- gas-phase reaction [Ga(OtBu)]2 → 2 Ga(OtBu): a collision-limit estimate on ωB97M(2)//PBE0-D3(BJ) (remark: not checked against measurements) log10 of an upper bound on the high-pressure rate constant in s⁻¹ (200 °C) 7.5, log10 of an upper bound on the high-pressure rate constant in s⁻¹ (300 °C) 9.6, log10 of an upper bound on the high-pressure rate constant in s⁻¹ (400 °C) 11.1
- the reaction NH* → H* + N* on Ru/Si-terminated CsCl-type RuSi(110): optB88-vdW//rev-vdW-DF2 (remark: not checked against measurements) reaction energy (each species adsorbed separately) 0.62 eV
- gaseous InFCl2, name: dichlorofluoroindium: binary-encounter-Bethe (BEB) theory on Hartree-Fock orbitals with an ωB97M-V threshold (remark: not checked against measurements) total electron-impact ionization cross section at 200 eV 8.29 Å², total electron-impact ionization cross section at 500 eV 5.15 Å², total electron-impact ionization cross section at 1000 eV 3.20 Å²
- O_Se substitutional impurity in free-standing monolayer GeSe with a puckered honeycomb lattice: rev-vdW-DF2 (remark: one charge is never the lowest in HSE06 (negative U); an unsure charge correction; such values missed their lab check) transition level above valence band (-1/-2) 1.18 eV, transition level below conduction band (-1/-2) 0.01 eV, transition level relative to the vacuum level (-1/-2) -3.53 eV
- c-BAs, C(As), charge -1, defect conc. 1E20 cm-3, w/o free-carrier scattering: PBEsol (partly with r²SCAN force constants) + T-matrix and Boltzmann transport (remark: the same calculation in r2SCAN missed its lab check on dopants that give free carriers; from a small supercell, whose images affect the defect strongly) reduction of the lattice thermal conductivity at 300 K 83 %, added thermal resistivity at 300 K 3.9 m K/kW
- gas-phase silylation TiCpCl3 + Si2H6 → Ti(SiH3)CpCl2 + SiH3Cl: PW6B95-D3(BJ)//ωB97X-D3(BJ) (remark: not checked against measurements) reaction enthalpy at 298 K 46.7 kJ/mol
- Ir (Fm-3m), free-standing 1.35 nm thick (100) film, 7 atomic layers: PBEsol + non-self-consistent spin-orbit coupling on rescaled r²SCAN geometries density of states at the Fermi level 0.948 states/(eV atom)
- low quartz (SiO2), Sc(Si), charge +1, spin 1, about C1 symmetry, nucleus: O with 1 Si at 1.66 Å, with the most spin: HSE06 hybrid DFT (remark: a lower, rearranged state exists) net p spin on the atom (in its PAW sphere) 0.747 electrons
- B-Nb2O5 (C2/c), C on O's site, on the 8f site with 2 Nb neighbours at a mean 1.94 Å: r2SCAN meta-GGA (remark: a lower state may be missing) unpaired electrons (charge +6) 0.0, unpaired electrons (charge -2) 0.0
- Y on Hf's site in free-standing monolayer 1T-HfS2: r²SCAN+rVV10 + SOC (remark: a shallow level, mostly set by the cell's size; depends on the cell's size; such values missed their lab check) transition level above valence band (0/-1) 0.22 eV, transition level below conduction band (0/-1) 1.35 eV, transition level relative to the vacuum level (0/-1) -6.42 eV
- a-InGaZnO (In:Ga:Zn = 1:3:2), Ga atom (bonded to 5 O; 3.74 Å from the defect) at an O vacancy (charge +2; the missing O was bonded to 3 Ga; nearest metals Ga at 1.9 Å, Ga at 1.9 Å, Ga at 2.4 Å, Zn at 2.7 Å and Zn at 3.1 Å): r2SCAN meta-GGA (remark: such values missed their lab check; a learned potential made the glass) quadrupole coupling C_Q of ⁷¹Ga 12.8 MHz, field-gradient asymmetry η 0.27
- GaAs (F-43m) with a substitutional silicon concentration of 1.4×10²¹ cm⁻³ (6.25% of the arsenic sublattice), regularly spaced neutral dopants, constrained to the pristine r2SCAN cell, no SO coupling: TASK on r²SCAN geometries (remark: not checked against measurements) Fermi level below the valence band edge 0.337 eV, Fermi level below the conduction band edge 1.893 eV
- gaseous Sb(OEt), name: ethoxoantimony: PBE0-D3(BJ)//ωB97X-D3(BJ) (remark: not checked against measurements) vertical ionization energy 7.77 eV, adiabatic ionization energy 7.59 eV, vertical electron affinity 1.00 eV, adiabatic electron affinity 1.13 eV, anion vertical detachment energy 1.18 eV
- gas-phase electron-impact dissociative ionization e + BHCl → BH⁺ + Cl + 2e: CCSD(T)//ωB97X-D3(BJ) (remark: not checked against measurements) thermochemical threshold energy at 0 K 14.06 eV
- TaO(OH)⁺ + OH + 2e⁻ channel in electron ionization of gas-phase TaO(OH)2: ωB97M-V//ωB97X-D3(BJ) (remark: not checked against measurements) thermochemical threshold energy at 0 K 13.16 eV
- InGaZnO4 (amorphous, low density, 5.53 g/cm³), O atom (bonded to 1 Ga and 2 Zn; 3.81 Å from the defect) at an O vacancy (charge 0; the missing O was bonded to 1 In, 2 Ga and 1 Zn; nearest metals Zn at 1.5 Å, Ga at 1.7 Å, Ga at 2.3 Å, In at 2.4 Å and Ga at 3.7 Å): LAK on r²SCAN geometries (remark: such values missed their lab check; a learned potential made the glass; the sign means little, as η is near 1) quadrupole coupling C_Q of ¹⁷O -3.48 MHz